Simulation summary

DFT (r2SCAN) gives HfZr3S8 (space group Amm2) an orientationally averaged effective hole mass (harmonic average) of 0.431 m0.

PW91 gives YScN2 (yttrium scandium nitride) (space group C2/m) (uniaxial [100] strain of -0.8%) an E(ε) − E(0) of 0.858 meV/atom and a uniaxial stress (+ tensile, − compressive) of -2.592 GPa.

MACE-MPA-0 (machine-learned potential) gives BaHfS2 (space group R3m) an isotropic shear modulus μ (Hill approximation) of 7.09 GPa, a Hill-averaged Young's modulus of 20.31 GPa, an elastic stiffness coefficient c11 of 51.43 GPa, an elastic stiffness coefficient c12 of 46.53 GPa, an elastic stiffness coefficient c13 of 40.56 GPa and an elastic stiffness coefficient c33 of 113.0 GPa.

MACE-MPA-0 (machine-learned potential) predicts that InGa5Al2N8 (indium gallium aluminum nitride) (space group P-42m) has an atomic volume of 11.9 Å³/atom.

DFT (PBE) predicts that KLaV2O6 (potassium lanthanum vanadium oxide) (space group P4/mmm) has a DOS within ~0.2 eV of EF of 0.305 states/eV per atom and a maximum local spin moment of 0.706 μB.

DFT (PBE) gives ZrTiO4 (zirconium titanium oxide) (space group P-4m2) (at 8 gigapascals) a volumetric strain of -4.681 %.

DFT (r2SCAN) predicts that a two-dimensional crystal of SiPH6F has an effective mass of electrons of 0.49 m0.

PBE0@PBE predicts that SnSi5C6 (space group P31m) has a computed electronic band gap of 3.95 eV.

DFT-LDA predicts that intermetallic HgZnGaBi2 (space group P2/m) has an atomic volume of 25.9 Å³/atom.

DFT (PBEsol) predicts that CuPt-ordered GaInAs2 (space group R3m) (+2.4% (0001) biaxial strain, out-of-plane dimension fixed) has an average nearest-neighbour interatomic distance of 2.533 Å, a shortest Ga nearest-neighbour distance of 2.468 Å and a longest Ga–neighbour distance in the first coordination sphere of 2.567 Å.

SevenNet-l3i5 (machine-learned potential) predicts that AlIn5As4N2 (space group Pmm2) has an elastic Debye temperature θD of 227.1 K.

PET-MAD-S 1.6 (machine-learned potential) gives Hf3Sn3N8 (hafnium tin nitride) (space group R-3m) (+2% (11-20) biaxial strain, out-of-plane dimension fixed) an E(ε) − E(0) of 15.15 meV/atom and an avg. in-plane stress (+ = tension) of 8.872 GPa.